DFT results

CaPt(CN)$_{2}$ (Amm2), compare: mixture; PBEsol against the same mixture; formation energy with respect to competing phases (PBEsol) 309 meV per atom
Nb5Al3B (P63/mcm), compare: mixture; PBEsol against the same mixture; formation energy with respect to competing phases (PBEsol) 28 meV per atom
CsLa$_{2}$I$_{5}$ (I4/mcm), compare: mixture; PBEsol against the same mixture; formation energy with respect to competing phases (PBEsol) 13 meV per atom
TiTa4N5 (P63/mmc), compare: mixture; PBEsol against the same mixture; formation energy with respect to competing phases (PBEsol) 27 meV per atom
LiBPO$_{4}$F (P2$_{1}$), compare: mixture; PBEsol against the same mixture; formation energy with respect to competing phases (PBEsol) 15 meV per atom
Ta3ReS6 (P6322), compare: mixture; PBEsol against the same mixture; formation energy with respect to competing phases (PBEsol) 34 meV per atom
GeB4O8 (C2/c), compare: mixture; PBEsol against the same mixture; formation energy with respect to competing phases (PBEsol) 64 meV per atom
LaMgAl (Imma), compare: mixture; PBEsol against the same mixture; formation energy with respect to competing phases (PBEsol) 12 meV per atom
KLi$_{4}$Br$_{5}$ (P2$_{1}$), compare: mixture; PBEsol against the same mixture; formation energy with respect to competing phases (PBEsol) 32 meV per atom
CaSi(OH)$_{6}$ (R3), compare: mixture; PBEsol against the same mixture; formation energy with respect to competing phases (PBEsol) 72 meV per atom
Ba$_{2}$SrV$_{2}$O$_{8}$ (R$\bar{3}$m), compare: mixture; PBEsol against the same mixture; formation energy with respect to competing phases (PBEsol) 15 meV per atom
Ti$_{2}$GaC MAX phase (P6$_{3}$/mmc), compare: mixture; PBEsol against the same mixture; formation energy with respect to competing phases (PBEsol) -35 meV per atom
LaCo$_{3}$Ni$_{2}$ (P6/mmm), compare: mixture; PBEsol against the same mixture; formation energy with respect to competing phases (PBEsol) 79 meV per atom
Ba2NiTaO6 (R-3m), compare: mixture; PBEsol against the same mixture; formation energy with respect to competing phases (PBEsol) 36 meV per atom
K$_{2}$CaY$_{2}$Se$_{5}$ (R3m), compare: mixture; PBEsol against the same mixture; formation energy with respect to competing phases (PBEsol) 41 meV per atom
NiZnGe (F-43m), compare: mixture; PBEsol against the same mixture; formation energy with respect to competing phases (PBEsol) 69 meV per atom
Li2AuCl3 (R-3m), compare: mixture; PBEsol against the same mixture; formation energy with respect to competing phases (PBEsol) 45 meV per atom
ZrTa$_{2}$ReOs$_{2}$ (P4/mmm), compare: mixture; PBEsol against the same mixture; formation energy with respect to competing phases (PBEsol) 24 meV per atom
Mg$_{3}$B$_{4}$O$_{9}$ (C2/c), compare: mixture; PBEsol against the same mixture; formation energy with respect to competing phases (PBEsol) 55 meV per atom
Hf$_{9}$Se (P$\bar{6}$m2), compare: mixture; PBEsol against the same mixture; formation energy with respect to competing phases (PBEsol) 38 meV per atom
RbMnFeS$_{3}$ (C222$_{1}$), compare: mixture; PBEsol against the same mixture; formation energy with respect to competing phases (PBEsol) -69 meV per atom
BaMo$_{3}$O$_{3}$N$_{2}$ (P$\bar{4}$m2), compare: mixture; PBEsol against the same mixture; formation energy with respect to competing phases (PBEsol) 48 meV per atom
Zr4IrSi4 (C2/m), compare: mixture; PBEsol against the same mixture; formation energy with respect to competing phases (PBEsol) 6 meV per atom
NaCuS (P4/nmm), compare: mixture; PBEsol against the same mixture; formation energy with respect to competing phases (PBEsol) 38 meV per atom
Na$_{2}$LiScO$_{2}$(N$_{3}$)$_{2}$ (C2/m), compare: mixture; PBEsol against the same mixture; formation energy with respect to competing phases (PBEsol) 48 meV per atom
LaCuBi2 (P4/nmm), compare: mixture; PBEsol against the same mixture; formation energy with respect to competing phases (PBEsol) -50 meV per atom
Hf$_{7}$Sn$_{3}$O$_{20}$ (Pc), compare: mixture; PBEsol against the same mixture; formation energy with respect to competing phases (PBEsol) 34 meV per atom
La$_{2}$BiAs (R$\bar{3}$m), compare: mixture; PBEsol against the same mixture; formation energy with respect to competing phases (PBEsol) 19 meV per atom
HoNiSb$_{2}$ (P4/nmm), compare: mixture; PBEsol against the same mixture; formation energy with respect to competing phases (PBEsol) 6 meV per atom
InHf$_{2}$NbO$_{8}$ (P1), compare: mixture; PBEsol against the same mixture; formation energy with respect to competing phases (PBEsol) 30 meV per atom
Cs$_{3}$Zr$_{2}$Cl$_{9}$ (R$\bar{3}$c), compare: mixture; PBEsol against the same mixture; formation energy with respect to competing phases (PBEsol) 14 meV per atom
HfOsAs (P$\bar{6}$2m), compare: mixture; PBEsol against the same mixture; formation energy with respect to competing phases (PBEsol) 108 meV per atom